First-principles data

1. a single Co adatom on one layer of pseudomorphic Ti on Ta(110): r²SCAN+rVV10 (remark: not checked against measurements; functionals disagree on its spin; the added element's arrangement is assumed) minimum activation energy for surface diffusion by hopping 0.476 eV, exchange diffusion barrier with a surface atom 1.062 eV
2. amorphous HfO2 surface with OH at an areal density of 6.7 nm⁻², Cl atom (bonded to Mo) of intact adsorbed MoO2Cl2, coverage 0.84 per nm²: r²SCAN ΔSCF on r²SCAN+rVV10 geometries (remark: not checked against measurements; one small patch, and a learned potential made the glass) Cl 2p3/2 BE shift (reference: Cl attached to Mo in MoO2Cl2 vapor) -2.95 eV, initial-state contribution to the Cl 2p3/2 core-level shift relative to Cl bonded to Mo in gas-phase MoO2Cl2 -1.68 eV, final-state term of ΔBE(Cl 2p3/2) vs. gas-phase MoO2Cl2 (reference Cl bonded to Mo) -1.27 eV